First-principles data

When t-HfO2:Sc (P42/nmc) with 6.25% Sc on the cation sublattice and 1.56% charge-compensating V_O on the O sublattice (film constrained in plane to the (111) net of the polar phase, biaxially strained by 0%, own lowest-energy orientation, alloy modeled by one Hf30Sc2O63 SQS) is calculated with r²SCAN+rVV10 (remark: this method missed its lab check; the tetragonal cell is distorted, and is tetragonal only on average), the mean static permittivity (at fixed strain) is 29.1, the static permittivity normal to the film (at fixed strain, with its fourfold axis at about 55° to the film's normal) is 26.9, the lowest principal static permittivity (at fixed strain) is 20.3, the middle principal static permittivity (at fixed strain) is 28.3 and the highest principal static permittivity (at fixed strain) is 38.8.
When BaPd2As2 (#139) (r2SCAN lattice parameters and atomic positions) is calculated with r2SCAN meta-GGA, the mean Fermi velocity is 6.51 ×10⁵ m/s.
We ran HSE06 on r²SCAN geometries on a Ga atom (neighbours O at 1.86, 1.86, 1.88 and 1.92 Å; nearest metal Ga at 2.81 Å; 2.28 Å from the defect) at an O vacancy (charge +1; the missing O was bonded to 3 Ga; nearest metals Ga at 1.9 Å, Ga at 2.3 Å, Ga at 2.9 Å, Ga at 3.2 Å and Ga at 3.5 Å) in non-crystalline Ga2O3 (remark: not checked against measurements; a learned potential made the glass; this method's Ga and In couplings were 30 to 70% too small in two measured radicals; the isotropic part lacks core polarization; this form is never the stable one in HSE06) and found that its isotropic ⁶⁹Ga hyperfine coupling is 18.0 MHz, its principal ⁶⁹Ga hyperfine value (smallest in size) is 13.8 MHz, its principal ⁶⁹Ga hyperfine value (middle in size) is 15.3 MHz and its principal ⁶⁹Ga hyperfine value (largest in size) is 24.8 MHz.
When Al(CH3CH(CH2)CH3)2(N,N'-dimethylacetamidinate) adsorbed on RhAl(110) with mixed Al–Rh termination (Me-amd: N,N'-dimethylacetamidinate) is calculated with rev-vdW-DF2, the shortest bond from adsorbate Al to surface Rh is 2.56 Å, the shortest bond from adsorbate Al to surface Al is 2.87 Å, the shortest bond from adsorbate H to surface Rh is 2.01 Å, the shortest bond from adsorbate N to surface Rh is 2.31 Å, the shortest bond from adsorbate N to surface Al is 1.99 Å and the longest Al-C bond length within the adsorbate is 2.06 Å.